Calculated properties

[AM05] Al4NP2Sb [P-4m2], biaxially strained by +1.6% in the (110) plane: volume = 19.3 Å3/atom
[DFT (r2SCAN)] TaPt6Si4 [P-6m2]: volume = 15.1 Å3/atom